[DFT-PBEsol] yttrium-doped wurtzite AlN (33.3% of cation sites), (0001) growth plane, 0% biaxial strain, disorder represented by a single quasi-random Al32Y16N48 supercell (remark: the same calculation in r2SCAN+rVV10 missed its lab check): ε∞,⊥ = 5.67, ε∞ (E ∥ c) = 5.78
[DFT (LDA)] wurtzite AlN co-doped with Zn (16.7% of cation sites) and Zr (16.7% of cation sites), (0001) growth plane, -1% biaxial strain, disorder represented by a single quasi-random Al32Zn8Zr8N48 supercell (remark: the same calculation in r2SCAN+rVV10 missed its lab check): ε∞,⊥ = 5.68, ε∞ (E ∥ c) = 5.91
[DFT (LDA)] GaN (wurtzite, P6_3mc), -3% biaxial strain in the (0001) plane of the film (remark: the same calculation in r2SCAN+rVV10 missed its lab check): ε∞,⊥ = 5.42, ε∞ (E ∥ c) = 5.87
[DFT-HSE06] yttrium-doped wurtzite Al0.67Sc0.33N (12.5% of cation sites), σ = 0, single SQS configuration, Al26Sc16Y6N48 (remark: the same calculation in r2SCAN+rVV10 missed its lab check): ε∞,⊥ = 5.00, ε∞ (E ∥ c) = 5.21
[DFT-r2SCAN] boron-doped wurtzite GaN (16.7% of cation sites), (0001) growth plane, -1% biaxial strain, disorder represented by a single quasi-random Ga40B8N48 supercell (remark: the same calculation in r2SCAN+rVV10 missed its lab check): ε∞,⊥ = 5.27, ε∞ (E ∥ c) = 5.61
[DFT-PBEsol] wurtzite AlN with La on 16.7% of the cation sites, with the dopants filling adjacent basal planes in turn, stress-free, Al40La8N48 cell (remark: the same calculation in r2SCAN+rVV10 missed its lab check): ε∞,⊥ = 6.16, ε∞ (E ∥ c) = 5.68
[DFT (LDA)] indium-doped wurtzite Al0.67Sc0.33N (4.17% of cation sites), σ = 0, single SQS configuration, Al30Sc16In2N48 (remark: the same calculation in r2SCAN+rVV10 missed its lab check): ε∞,⊥ = 5.45, ε∞ (E ∥ c) = 5.76
[DFT (LDA)] wurtzite AlN co-doped with Zn (16.7% of cation sites) and Hf (16.7% of cation sites), (0001) growth plane, 0% biaxial strain, disorder represented by a single quasi-random Al32Zn8Hf8N48 supercell (remark: the same calculation in r2SCAN+rVV10 missed its lab check): ε∞,⊥ = 5.47, ε∞ (E ∥ c) = 5.74
[DFT (LDA)] yttrium-doped wurtzite AlN (25% of cation sites), σ = 0, single SQS configuration, Al36Y12N48 (remark: the same calculation in r2SCAN+rVV10 missed its lab check): ε∞,⊥ = 5.36, ε∞ (E ∥ c) = 5.46
[DFT-PBEsol] O-doped wurtzite Al0.75Sc0.25N with O on 12.5% of anion sites and charge-compensating vacancies on 4.17% of cation sites, σ = 0, single SQS configuration, Al34Sc12N42O6 (remark: the same calculation in r2SCAN+rVV10 missed its lab check): ε∞,⊥ = 4.93, ε∞ (E ∥ c) = 5.12
[r2SCAN+rVV10] wurtzite Zn0.67Mg0.33O with Zr on 2.08% of the cation sites and compensating vacancies on 2.08% of the cation sites, stress-free, one quasi-random Zn30Mg16ZrO48 cell (remark: this method missed its lab check): ε∞,⊥ = 3.64, ε∞ (E ∥ c) = 3.72
[DFT-HSE06] wurtzite-structure AlN with an overall cation-site B fraction of 16.7% and the dopants placed only in every other basal plane, supercell of Al40B8N48, σij = 0 for all components (remark: the same calculation in r2SCAN+rVV10 missed its lab check): ε∞,⊥ = 4.27, ε∞ (E ∥ c) = 4.40